DFT results

We ran r2SCAN+rVV10 on Sn3NbS2Se6 in No. 156 and found that its heat of formation is -0.58 eV atom⁻¹.
When Zn2NiCoSc2 in No. 53 is calculated with TPSS (remark: doubtful: it includes the strain energy of another functional's geometry), the heat of formation is -0.35 eV atom⁻¹.
We ran r²SCAN on AuCoFeV in No. 47 (remark: doubtful) and found that its heat of formation is 0.00 eV atom⁻¹.
We ran DFT-LDA on Al2CoRh4Cr in No. 123 and found that its heat of formation is -0.44 eV atom⁻¹.
We ran HSE on ZnMn2SnO6 in R3 (spins ferromagnetic) (remark: doubtful: it includes the strain energy of another functional's geometry) and found that its heat of formation is -1.69 eV atom⁻¹.
When B6N5Sb in No. 8 is calculated with PET-OMAD-S (machine-learned potential), the heat of formation is -0.60 eV atom⁻¹.
We ran GGA-PBEsol on GaRh2W in No. 139 and found that its heat of formation is -0.28 eV atom⁻¹.
We ran OFR2 on Ca2BaNP in No. 123 and found that its heat of formation is -0.95 eV atom⁻¹.
When Hf2Sn2S7Se in P3m1 is calculated with DFT-LDA (remark: doubtful: it includes the strain energy of another functional's geometry), the heat of formation is -1.07 eV atom⁻¹.
We ran PET-OMat-S (machine-learned potential) on CoYGeSi in No. 63 and found that its heat of formation is -0.76 eV atom⁻¹.
When InAlSe2 in R-3m is calculated with WC (remark: doubtful: it includes the strain energy of another functional's geometry), the heat of formation is -0.61 eV atom⁻¹.
When PuNTe in No. 129 is calculated with rVV10, the heat of formation is -1.19 eV atom⁻¹.
When Co8Fe2WV in No. 115 is calculated with GGA-PBEsol (remark: doubtful), the heat of formation is 0.03 eV atom⁻¹.
When Sr2Y2O2S3 in C2/m is calculated with GGA-PBEsol, the heat of formation is -2.63 eV atom⁻¹.
We ran vdW-DF-cx on AlPtSr in No. 198 (remark: doubtful: it includes the strain energy of another functional's geometry) and found that its heat of formation is -0.86 eV atom⁻¹.
When TiIn2Se3 in No. 11 is calculated with vdW-DF2 (remark: doubtful: it includes the strain energy of another functional's geometry), the heat of formation is -0.76 eV atom⁻¹.
We ran MACE-MPA-0 (machine-learned potential) on Al7Co2Mn2 in No. 12 and found that its heat of formation is -0.36 eV atom⁻¹.
We ran rev-vdW-DF2 on In5BiS9 in Cm and found that its heat of formation is -0.62 eV atom⁻¹.
When Ti3HfGe4 in No. 47 is calculated with PET-MAD-S 1.6 (machine-learned potential), the heat of formation is -0.46 eV atom⁻¹.
We ran PET-OMat-S (machine-learned potential) on Ga2Ir2Fe2TiZr in No. 115 and found that its heat of formation is -0.57 eV atom⁻¹.
We ran GGA-PBEsol on TaWRh4Ni2 in C2 and found that its heat of formation is -0.38 eV atom⁻¹.
We ran DFT-LDA on Cs2O in No. 62 (remark: doubtful: it includes the strain energy of another functional's geometry) and found that its heat of formation is -1.21 eV atom⁻¹. Experiment gives Cs2O (hexagonal, R-3m) a formation enthalpy of -346 kJ/mol (298 K).
When ScZnCuO3 in No. 156 is calculated with r2SCAN+D3(BJ), the heat of formation is -2.07 eV atom⁻¹.
When NiIr2HfGe2 in No. 115 is calculated with MS1 (remark: doubtful: it includes the strain energy of another functional's geometry), the heat of formation is -0.31 eV atom⁻¹.